DFT results

Task: estimate the r2SCAN result for nickel at the silicon position (site 3 of 3) in 6H-SiC in P6₃mc, #186 (1 in 24) (remark: doubtful: the moment doesn't fit the electron count, so bands are partly filled on this k-mesh).
Answer: total spin moment per cell 1.625 μB and highest spin moment of any atom 0.920 μB

Q: What does MS1 give for bromine at the chlorine position in sodium chromium chloride Na₃CrCl₆ in P-31c, #163 (1 in 24)?
A: The total spin moment per cell is 12 μB and the highest spin moment of any atom is 2.914 μB.